DFT results

Crystal, Space group, System, Method, Remark, ΔE_sub [eV]
AgPt2Se4, P2/m, "Cl replacing Se (next to 1 Ag and 3 Pt), 1 out of 16", mBEEF, doubtful: it includes the strain energy of another functional's geometry, 0.76
Nb3CN2, R32, "Hf substituting for Nb (site 1 of 2), 1 in 24", PET-OMat-S (machine-learned potential), -, -1.26
Hf2ZnCaN4, Cmcm, "Li replacing Zn, 1 out of 4", r2SCAN+SOC, -, -0.19
TiW2Si2C5, R3m, "In replacing Si (site 2 of 2), 1 out of 8", HSE06 hybrid DFT, -, 2.24
NiMg5, P-62m, "Sn replacing Mg (next to 10 Mg and 2 Ni), 1 out of 30", r2SCAN meta-GGA, doubtful, -0.57
Y2MgTe4, I41/amd, "P replacing Te, 1 out of 16", PET-OMat-S (machine-learned potential), -, 1.15
Bi8Se3, C2/m, "Cl replacing Se (6-fold site), 1 out of 9", rVV10, doubtful, -0.52
LaPdGa5, P4/mmm, "Sr substituting for La, 1 in 4", HSE06 hybrid DFT, -, 1.35
GaTa2C MAX phase, P63/mmc, "Y replacing Ta, 1 out of 16", r2SCAN meta-GGA, -, 0.30
ordered InAs0.875Sb0.125, R3, "Se replacing As (site 2 of 3), 1 out of 14", PET-OMat-S (machine-learned potential), -, -0.68
BaLaTe2, R3m, "Ca substituting for Ba, 1 in 7", MS-PBEl, doubtful: it includes the strain energy of another functional's geometry, 0.69
Co2Y7Te2, Imm2, "S replacing Te (8-fold site), 1 out of 6", vdW-DF3-opt2, doubtful: it includes the strain energy of another functional's geometry, -0.95
TlBr2I, P63/mmc, "Te substituting for I, 1 in 8", r2SCAN meta-GGA, -, 1.08
Ga2SbS4, I4/m, "As replacing Sb, 1 out of 4", DFT-LDA, doubtful: it includes the strain energy of another functional's geometry, 0.49
AlPt2TiSr, I-4m2, "Sn replacing Al, 1 out of 5", OFR2, doubtful: it includes the strain energy of another functional's geometry, 0.54
cubic monocalcium silicate perovskite, Pm-3m, "Hf replacing Ca, 1 out of 8", r2SCAN+D3(BJ), doubtful: the cell's symmetry or starting geometry may have kept it from a lower structure, 6.58
SnSiGe2, Pmc21, "Al substituting for Sn (site 2 of 2), 1 in 8", HSE06 hybrid DFT, doubtful: it includes the strain energy of another functional's geometry, 0.08
Ca4Al6O13 (C4A3), I-43m, "Hg replacing Al, 1 out of 12", WC, doubtful: it includes the strain energy of another functional's geometry, 8.97
GaInLi2S4, I-4, "Ge replacing In, 1 out of 4", DFT (PBEsol), doubtful, 1.57
Sc2MnS4, I41/amd, "Y substituting for Sc, 1 in 8", HSE06 hybrid DFT, not the ground state; doubtful: it includes the strain energy of another functional's geometry, -0.27
cubic trihafnium tetranitride, -, "Li replacing Hf, 1 out of 12", r2SCAN meta-GGA, -, 6.44
TiAu2, I4/mmm, "Sc substituting for Ti, 1 in 9", r2SCAN+D3(BJ), -, -1.19
ilmenite CdSnO3, R-3, "Br substituting for O, 1 in 24", DFT-LDA, doubtful: it includes the strain energy of another functional's geometry, 3.60
Zr5Sc3N8, R-3m, "C replacing N (next to 3 Sc and 3 Zr), 1 out of 16", r2SCAN+rVV10, -, 2.07
Al3Ga2In3As8, Cm, "Zn replacing Ga (site 1 of 2), 1 out of 6", r2SCAN+rVV10, doubtful: it includes the strain energy of another functional's geometry, 0.82
Sb2STe2, Cm, "P replacing S (3-fold site), 1 out of 6", DFT-LDA, doubtful: it includes the strain energy of another functional's geometry, 1.11
BiIn4AuNi6, P-6m2, "Sn replacing In (site 2 of 3), 1 out of 12", HSE06 hybrid DFT, -, -0.12
rutile-type iridium(IV) oxide, -, "Zr replacing Ir, 1 out of 8", r2SCAN meta-GGA, doubtful, -7.06
VTiTa3C5, R3m, "Hf replacing Ta (site 3 of 3), 1 out of 12", DFT (PBEsol), doubtful: the cell's symmetry or starting geometry may have kept it from a lower structure, -0.56
BaAu8Zn4, C2/m, "Ag substituting for Au (14-fold site), 1 in 16", PET-MAD-S 1.6 (machine-learned potential), doubtful, 0.12
Rh7Ru5, P2/m, "Au replacing Rh (next to 5 Rh and 7 Ru), 1 out of 14", HSE06 hybrid DFT, -, 1.07
SnGaY2Ge, P21/m, "Li replacing Ga, 1 out of 6", DFT (PBEsol), -, 0.85